Ca$_{2}$TeF$_{2}$ [P$\bar{3}$m1, no. 164] | DFT-LDA | CBM effective mass 0.53 m0
Mn$_{3}$Fe$_{4}$HgO$_{12}$ [C2/m, no. 12] | PBE+U | net magnetization 0.21 μB per atom
YRh2P2 [P4/nmm], +2% uniaxial strain along [001] | r²SCAN | density of states within about 0.2 eV of the Fermi energy 0.447 states/eV per atom | strain energy per atom 2.963 meV atom⁻¹ | uniaxial stress (tension positive) 3.057 GPa
Hf$_{2}$FeSi [Pmmn, no. 59] | r2SCAN+rVV10 | density of states within about 0.2 eV of the Fermi energy 0.761 states/eV per atom | spin polarization around the Fermi energy -23.13 % | largest atomic spin magnetic moment 1.899 μB
beta-PdCu | AM05 | elastic tensor component C$_{44}$ 113.3 GPa | ν$_{VRH}$ 0.365
Mg$_{2}$Ge$_{2}$P$_{3}$As [C2, no. 5], P1 site ordering, fraction of unlike pairs = 67% | DFT-LDA (remark: doubtful: it includes the strain energy of another functional's geometry) | ΔE relative to the C2 configuration 0.012 meV atom⁻¹
Zn$_{4}$O$_{3}$Te [I$\bar{4}$2m, no. 121] | MACE-MPA-0 (machine-learned potential) | heat of formation -1.10 eV atom⁻¹
GeSiCSn [I2$_{1}$2$_{1}$2$_{1}$, no. 24], under uniaxial strain of +2% in the [010] direction, other dimensions fixed | HSEsol | computed electronic band gap 0.97 eV
MoTiCSi [R3m, no. 160] | GGA-PBEsol | density of states within about 0.2 eV of the Fermi energy 0.783 states/eV per atom | Fermi-surface average of v$_{F}$ 3.536 10⁵ m/s
Pt$_{5}$S$_{8}$Se$_{2}$ [P$\bar{3}$m1, no. 164], at p = 0.5 GPa | HSE06+D3 | dilatation ΔV/V -2.510 %
NiGe [P2$_{1}$3, no. 198], under uniaxial strain of +1% in the [111] direction | r²SCAN | cell parameter a 4.676 Å | calculated density 8.534 g/cm^3 | avg. NN distance r$_{NN}$ 2.429 Å | minimum first-shell coordination distance d$_{min}$ of Ni 2.423 Å | first-shell Ni bond distance (max.) 2.898 Å | mean transverse strain ε$_{trans}$ -0.343 %
GeIn$_{4}$STe$_{6}$ [P$\bar{3}$m1, no. 164], -1% isotropic strain within the (0001) plane | HSE | computed electronic band gap 0.00 eV